We ran HSE06 on PdAl2 (space group P-62m) and found that its density of states within about 0.2 eV of the Fermi energy is 0.277 states/eV per atom.

We ran PBEsol on Sc4P3Se (space group Pm-3m) and found that its density of states within about 0.2 eV of the Fermi energy is 0.205 states/eV per atom, its Voigt–Reuss–Hill shear modulus is 67.98 GPa, its Young's modulus (Voigt–Reuss–Hill average) is 167.3 GPa, its elastic tensor component C11 is 238.4 GPa, its elastic tensor component C12 is 35.83 GPa and its elastic tensor component C44 is 51.80 GPa.

We ran optB88-vdW on the Nb-Al compound Nb2Al3 (space group P4/m) (constrained to the Zr2Al3 lattice) and found that its density of states within about 0.2 eV of the Fermi energy is 0.616 states/eV per atom.

We ran optPBE-vdW on MgCoGe (space group P4/nmm) and found that its density of states within about 0.2 eV of the Fermi energy is 0.645 states/eV per atom.

When AuMnO2 (gold manganese oxide) (space group C2/m) (constrained to the AgMnO2 lattice) is calculated with PBEsol, the density of states within about 0.2 eV of the Fermi energy is 0.206 states/eV per atom, the avg. Fermi velocity vF is 2.428 10⁵ m/s, the electron spin polarization in an energy window around EF is 7.12 % and the largest local spin magnetic moment μ_spin is 3.310 μB.

When Mg3Ca (space group I4/mmm) is calculated with r²SCAN+SOC, the density of states within about 0.2 eV of the Fermi energy is 0.562 states/eV per atom.

When Mo2RuRh3Si2 (space group I4mm) (-2.4% uniaxial strain along [110]) is calculated with LDA (VWN), the density of states within about 0.2 eV of the Fermi energy is 0.445 states/eV per atom.

We ran HSE06 on the Co-Ni-Al compound Co3NiAl4 (space group Im-3m) and found that its density of states within about 0.2 eV of the Fermi energy is 0.252 states/eV per atom, its electron spin polarization in an energy window around EF is -2.69 % and its largest local spin magnetic moment μ_spin is 1.279 μB.

We ran M06-SX on ordered Mg3In0.5Al0.5 (space group P4/mmm) (remark: doubtful: the k-mesh, or the interpolation on it, may be too coarse) and found that its density of states within about 0.2 eV of the Fermi energy is 0.333 states/eV per atom.

We ran HSE06 on delta-AuSn (space group P63/mmc) (+1.2% biaxial strain in the (0001) plane) and found that its density of states within about 0.2 eV of the Fermi energy is 0.318 states/eV per atom, its avg. Fermi velocity vF is 11.63 10⁵ m/s, its strain energy per atom is 3.218 meV per atom and its average in-plane stress (tensile positive) is 1.607 GPa.

When the Ti-Ta-Nb compound TiTa2Nb3 (space group P4/mmm) ([110] axis strained uniaxially by +3%) is calculated with HSE06, the density of states within about 0.2 eV of the Fermi energy is 1.391 states/eV per atom, the strain energy per atom is 4.461 meV per atom and the tension-positive uniaxial stress is 2.840 GPa.

We ran SCAN on BaRhSi2 (barium rhodium silicide) (space group R-3m) and found that its density of states within about 0.2 eV of the Fermi energy is 0.652 states/eV per atom and its avg. Fermi velocity vF is 4.107 10⁵ m/s.

When SrGeP (space group P4/nmm) is calculated with LDA, the density of states within about 0.2 eV of the Fermi energy is 0.299 states/eV per atom.

When HfTaCN (space group Pmma) is calculated with HISS, the density of states within about 0.2 eV of the Fermi energy is 0.163 states/eV per atom.

We ran r²SCAN+SOC on Mo5RhAl2 (space group P-4m2) and found that its density of states within about 0.2 eV of the Fermi energy is 0.702 states/eV per atom.

We ran optB88-vdW on the Ag-Pt compound AgPt5 (space group P4/mmm) (constrained to the AgAl5 lattice) and found that its density of states within about 0.2 eV of the Fermi energy is 1.532 states/eV per atom.